Computed values

crystal; space group; case; method; remark; result
CsY2F7; Cmmm; neutral F vacancy (site 3 of 3), 40-atom cell; HSE06; -; "average outward displacement of the defect's nearest neighbors -0.021 Å; largest displacement magnitude among host-lattice atoms 0.089 Å"
Al2BP2As; I-4m2; Ge replacing P, 1 of 18 replaced; HSE06; -; "calculated max. energy gap near EF 0.794 eV; calculated HOMO-LUMO gap 0.000 eV"
AgNO3; R-3c; neutral vacancy on the N sublattice, 30-atom supercell, referenced to the pure elements; r2SCAN+D3(BJ); doubtful: it includes the strain energy of another functional's geometry; formation energy E_f 2.65 eV
GaAu; Pnma; (100) surface, 6.1 Å thin film; r²SCAN; -; WF 4.47 eV
Bi2NiF8; -; Sn replacing Bi in a sheet, 1 of 6 replaced; LDA+U; "not the ground state; doubtful"; conduction band minimum below the vacuum level 6.39 eV
RhMg2Ca; Pnma; -; PBEsol; -; formation energy from the elements -0.35 eV/atom
Bi2PtNi; P-3m1; (10-10) surface, 11.1 Å thin film; vdW-DF-C09; -; surface energy 1.06 J/m²
Y2Ge5; Pmmn; -; PBEsol; -; Debye temperature from elastic constants 345.6 K
Ni5Co; P4/mmm; -; r²SCAN; -; calculated band gap 0.00 eV
GeSi3C3Sn; Amm2; N replacing C (4-fold site), 1 of 12 replaced; r²SCAN; -; density of states within about 0.4 eV of the Fermi energy 0.062 states/eV per atom
Y2ZrSb3; I4/mmm; -; MACE-MPA-0 (machine-learned potential); -; wavenumber of the lowest-lying optical phonon at the Brillouin zone centre (negative if imaginary) 45.37 cm-1
ordered CdS0.375Se0.625; P3m1; neutral interstitial Se, 48-atom simulation cell; HSE06; -; "calculated max. energy gap near EF 1.540 eV; calculated HOMO-LUMO gap 1.540 eV"
MnAgIn2Te4; I-42m; Re substituting for Mn, 1 in 4; PBEsol; -; ΔE_sub 2.65 eV
ordered Hf0.5Ti0.5MoN; Pm; neutral Hf-on-Ti antisite, 24-atom simulation cell; r²SCAN; -; "average outward displacement of the defect's nearest neighbors 0.056 Å; largest displacement magnitude among host-lattice atoms 0.057 Å"
AgTiZr; P4/nmm; (101) surface, 9.7 Å thin film; HSE06; doubtful: it includes the strain energy of another functional's geometry; surface energy 1.88 J/m²
CuSc2Se4; I4_1/amd; Cl replacing Se, 1 of 16 replaced; r²SCAN; -; density of states within about 0.4 eV of the Fermi energy 0.465 states/eV per atom
Mn2Ge; P-62m; -; PBEsol; -; "elastic constant C13 125.3 GPa; elastic constant C33 165.4 GPa; elastic constant C44 93.14 GPa; largest local spin magnetic moment μ_spin 2.986 μB; Hill-averaged Poisson ratio 0.314; longitudinal sound speed in the polycrystalline material 5.497 km/s"
V7Ni; I4/mmm; Co substituting for Ni, 1 in 4; r²SCAN; -; ΔE_sub -0.06 eV
As4O2Se3S; Cm; -; LDA; -; conduction-band effective mass 0.38 mₑ
Pd3Ti2; C2/m; Mg replacing Pd (next to 7 Pd and 5 Ti), 1 of 18 replaced; HSE06; -; ΔE_sub 1.24 eV
CaLa; -; (110) film, about 10 Å thick ({100} on the underlying cubic axes), with Li for the outermost Ca; optB88-vdW; -; density of states within about 0.2 eV of the Fermi energy 1.313 states/eV per atom
Sn3Pd2PtY3; P-62m; (10-10) surface, 12.9 Å thin film; HSE06; -; density of states within about 0.2 eV of the Fermi energy 0.451 states/eV per atom
AlAuNiZr; -; (10-10) slab, ≈11-Å-thick layer; HSE06; -; calculated band gap 0.00 eV
Sn2Pt5; P4/mmm; Pd replacing Pt (12-fold site), 1 of 20 replaced; r²SCAN; -; "lattice parameter a 4.024 Å; c 7.581 Å; avg. dopant–NN distance (12 neighbors) 2.830 Å; atomic volume change ΔΩ/Ω0 -0.124 %"